DFT results

crystal & system & theory & density of states within about 0.2 eV of the Fermi level [states/eV per atom] & spin polarisation near the Fermi level [%] & largest spin moment on one atom [μB] \\
\hline
WRh$_2$Co & film, in (100) orientation,, about 8 Å thick ({0001} on the underlying hexagonal axes), with Ir for the outermost Co & GGA-PBEsol & 0.884 & 1.23 & 0.917 \\